DFT results

Compound	Space group	Theory	Result
V3Pd2	I4/mmm	r²SCAN	magnetic moment 0.00 μB per atom
Pt4Ag5	No. 8	r²SCAN	C44 54.6 GPa; C55 42.8 GPa; C66 35.7 GPa; C15 13.2 GPa; C25 13.3 GPa; C35 -17.3 GPa
Y3Ir7Zn2	No. 166	r²SCAN	real part of the dielectric function at 633 nm -13; imaginary part of the dielectric constant at a wavelength of 633 nm 29
Zr5CuAl2	No. 55	r²SCAN	imaginary part of the interband dielectric function at 3 eV 14; imaginary part of the interband dielectric function at 5 eV 7.0
Ta2MoCo9	P4/mmm	r²SCAN	imaginary part of the interband dielectric function at 3 eV 31; imaginary part of the interband dielectric function at 5 eV 7.7
BaCaMgBi2	Cmc21	r2SCAN+rVV10	C44 16.0 GPa; C55 23.9 GPa; C66 36.0 GPa
KGaTi2O6	No. 15	r²SCAN	Vzz at the K nucleus 2.57 ×10²¹ V/m²; EFG asymmetry (K) 0.24; K NQCC (absolute value) 3.74 MHz; highest zero-field quadrupole resonance frequency of the K nuclei 1.89 MHz; Vzz at the Ga nucleus -2.30 ×10²¹ V/m²; EFG asymmetry (Ga) 1
BaPtAs2	No. 63	r²SCAN	arsenic 4p occupation number per atom 3.8; arsenic 4p band centre (filled states only, Fermi level at zero) -3.33 eV
C24H24Cl6Sb	P-1	r2SCAN+rVV10	Vzz at the Sb nucleus 1.43 ×10²¹ V/m²; EFG asymmetry (Sb) 1; Sb NQCC (absolute value) 18.8 MHz; highest zero-field quadrupole resonance frequency of the Sb nuclei 4.97 MHz
MgPTe3	No. 148	r2SCAN+rVV10	electron DOS mass mde 2.7 m_e; 300 K effective density of conduction-band states NC 1.1e+20 cm⁻³; energy separation to the next conduction band 0.17 eV; mh* 0.84 m_e; valence band DOS mass 3.9 m_e; valence-band effective DOS at 300 K 2e+20 cm⁻³
NH4MnPO4·H2O	No. 62	r2SCAN+U+rVV10	hole effective mass along b 3.1 m_e; hole eff. mass (c direction) 34 m_e
BiSiSe3	No. 148	r2SCAN+rVV10	Vzz at the Bi nucleus 7.36 ×10²¹ V/m²; EFG asymmetry (Bi) 0.00; Bi NQCC (absolute value) 75.1 MHz; highest zero-field quadrupole resonance frequency of the Bi nuclei 12.5 MHz; Vzz at the Si nucleus -3.15 ×10²¹ V/m²; EFG asymmetry (Si) 0.00